DFT results

Calculations on an O atom (bonded to 2 Ga and 1 Zn; 3.85 Å from the defect) at interstitial H (charge -1; as a hydroxyl; nearest metals Ga at 2.5 Å, Zn at 2.7 Å, In at 2.7 Å, Ga at 3.0 Å and In at 3.0 Å) in amorphous In-Ga-Zn-O (In:Ga:Zn = 1:4:1) with LAK on r2SCAN geometries (remark: such values missed their lab check; a learned potential made the glass; it may ionize in a larger cell; metals trap two of the electrons, and in HSE06 such forms are almost never as stable as charge +1; includes a lasting rearrangement of the glass) yield a quadrupole coupling C_Q of ¹⁷O of 4.70 MHz.
With HSE06 on r2SCAN geometries, we obtain for an O atom (bonded to 2 In and 1 Zn; to 2 In and 2 Zn without the defect; 2.31 Å from the defect) at an O vacancy (charge 0; the missing O was bonded to 2 In and 2 Zn; nearest metals In at 1.2 Å, Zn at 2.0 Å, In at 2.5 Å, Zn at 2.7 Å and Zn at 3.6 Å) in amorphous In-Zn oxide (In:Zn = 1:5) (remark: such values missed their lab check; a learned potential made the glass) a quadrupole coupling C_Q of ¹⁷O of 5.27 MHz.
With LAK on r2SCAN geometries, we obtain for an O atom (bonded to 1 In and 2 Ga; to 2 In and 2 Ga without the defect; 4.00 Å from the defect) at interstitial H (charge -1; as a hydroxyl; nearest metals Ga at 2.6 Å, In at 2.7 Å, In at 2.9 Å, In at 2.9 Å and Ga at 2.9 Å) in a-InGaO (In:Ga = 1:1) (remark: such values missed their lab check; a learned potential made the glass; metals trap two of the electrons, and in HSE06 such forms are almost never as stable as charge +1) a quadrupole coupling C_Q of ¹⁷O of 3.78 MHz.
Calculations on an O atom (bonded to 1 In and 2 Ga at 1.85 to 2.26 Å) in a-InGaO (In:Ga = 2:1) (defect-free quenched configuration #3) with r²SCAN (remark: such values missed their lab check; a learned potential made the glass) yield a quadrupole coupling C_Q of ¹⁷O of 3.03 MHz and a field-gradient asymmetry η of 0.82.
Calculations on an O atom (bonded to 2 In, 1 Ga and 1 Zn at 1.86 to 2.48 Å) in amorphous In-Ga-Zn oxide (In:Ga:Zn = 5:1:6) (defect-free, quenched sample 7) with HSE06 on r2SCAN geometries (remark: such values missed their lab check; a learned potential made the glass) yield a quadrupole coupling C_Q of ¹⁷O of 3.06 MHz.
With HSE06 on r2SCAN geometries, we obtain for an O atom (bonded to 1 Ga and 3 Zn; 3.58 Å from the defect) at an O vacancy (charge +2; the missing O was bonded to 4 Zn; nearest metals Zn at 2.2 Å, Zn at 2.6 Å, Zn at 2.8 Å, Ga at 3.1 Å and Zn at 3.3 Å) in a-GaZnO (Ga:Zn = 1:2) (remark: such values missed their lab check; a learned potential made the glass; includes a lasting rearrangement of the glass) a quadrupole coupling C_Q of ¹⁷O of 2.19 MHz.
Calculations on an O atom (bonded to 3 Ga; 2.92 Å from the defect) at an O vacancy (charge 0; the missing O was bonded to 3 Ga; nearest metals Ga at 1.5 Å, Ga at 1.8 Å, Ga at 2.4 Å, Ga at 2.9 Å and In at 3.6 Å) in a-InGaO (In:Ga = 1:5) with r²SCAN (remark: such values missed their lab check; a learned potential made the glass) yield a quadrupole coupling C_Q of ¹⁷O of 5.14 MHz and a field-gradient asymmetry η of 0.62.
With LAK on r2SCAN geometries, we obtain for an O atom (bonded to 2 In and 1 Ga; 3.89 Å from the defect) at interstitial H (charge +1; as a hydroxyl; nearest metals Ga at 2.2 Å, In at 2.6 Å, In at 2.6 Å, In at 2.7 Å and In at 2.7 Å) in amorphous In-Ga oxide (In:Ga = 3:1) (remark: such values missed their lab check; a learned potential made the glass) a quadrupole coupling C_Q of ¹⁷O of 3.62 MHz.